With PET-OMAD-S (machine-learned potential), we obtain for NiAuMg2 in P4/mmm (biaxially strained by -1% in the (110) plane) (remark: doubtful: it relaxed to a cell whose proportions differ from the given one's by over 8%) an E_strain of 0.514 meV per atom and an average in-plane normal stress (+ tensile, − compressive) of -0.520 GPa.
Calculations on SnS2 in I-42d (+1.2% shear strain between [001] and [110]) with revPBE yield a hole conductivity effective mass (directional harmonic mean) of 0.509 mₑ.